First-principles data

rhombohedral FeF₃
functional: r2SCAN+U+rVV10
largest atomic magnetic moment: 4.08 Bohr magnetons
μ_0M_s: 0.00 T
energy change from FM to the most stable non-FM ordering: -126.8 meV per magnetic atom
measured: ordered moment 4.45 μB (rhombohedral, for Fe, neutron diffraction), saturation magnetisation 0.004 T (300 K)

Mg₃NbO₅ (space group I4mm)
functional: r2SCAN meta-GGA
largest atomic magnetic moment: 0.36 Bohr magnetons
μ_0M_s: 0.00 T
energy change from FM to the most stable non-FM ordering: -14 meV per magnetic atom

Fe5AgSe2 (space group Cmcm)
functional: r2SCAN+rVV10
largest atomic magnetic moment: 3.04 Bohr magnetons
μ_0M_s: 0.00 T
magnitude of the spin polarization at the Fermi level: 0.00 %
energy change from FM to the most stable non-FM ordering: -17 meV per magnetic atom

Zn₃VO₅ (space group I4₁/a)
functional: r2SCAN+U
remark: the magnetic order is undecided
largest atomic magnetic moment: 0.76 Bohr magnetons
μ_0M_s: 0.11 T
energy change from FM to the most stable non-FM ordering: 0.0 meV per magnetic atom

GdInO₂ (space group P4/nmm)
functional: r2SCAN meta-GGA
remark: the magnetic order is undecided
largest atomic magnetic moment: 6.83 Bohr magnetons
μ_0M_s: 0.00 T
magnitude of the spin polarization at the Fermi level: 0.00 %
energy change from FM to the most stable non-FM ordering: -4 meV per magnetic atom

NiV₂Cl₆ (space group C2/m)
functional: r2SCAN+U
remark: the magnetic order is undecided
largest atomic magnetic moment: 2.48 Bohr magnetons
μ_0M_s: 0.00 T
energy change from FM to the most stable non-FM ordering: -28 meV per magnetic atom

Ba2V2Se5 (space group P-1)
functional: r2SCAN meta-GGA
remark: the magnetic order is undecided
largest atomic magnetic moment: 2.03 Bohr magnetons
μ_0M_s: 0.19 T
magnitude of the spin polarization at the Fermi level: 94 %
energy change from FM to the most stable non-FM ordering: 0.0 meV per magnetic atom

Y₄MnN₅ (space group I4/m)
functional: r2SCAN meta-GGA
remark: the magnetic order is undecided
largest atomic magnetic moment: 3.65 Bohr magnetons
μ_0M_s: 0.00 T
energy change from FM to the most stable non-FM ordering: 0.0 meV per magnetic atom